Compound; Space group; System; Method; Remark; Calculated band gap [eV]; measured
CsKZrF₆; P312; -; TASK; -; 8.80; -
MoWNb₂S₄Se₄; Pmm2; -; HSE03; -; 0.00; -
V₃Pb; Pm3̄n; same cell size and shape as V₃Pt; HISS; -; 0.00; unstrained V3Pb (A15, Pm-3n): band gap 0 eV (a metal, no gap)
Mg2CdO3; C2/c; on the lattice of Mg2ZnO3; r2SCAN; -; 2.79; -
ZrMnPt; P4/nmm; -; HSE06; not the ground state; 0.00; -
FeIr2Rh; I-4m2; at 2 GPa; LDA; -; 0.00; -
YRh; P21/m; -; PBEsol+DMFT; -; 0.00; -
AgGaS₂; C2/m; -; HSE06; -; 1.78; AgGaS2 (phase not stated): band gap 2.7 eV (direct)
Sc6In3PN2; C2/m; -; WC; -; 0.00; -
In₂Ga₂Al₃P₇; R3m; -; r2SCAN; -; 1.42; -
MgCdO2; R3m; +3.6% biaxial strain in the (0001) plane, other dimensions held; HSE06; -; 2.12; -
Ba₃Sc₄O₉; R3̄m; -; r2SCAN; -; 3.97; -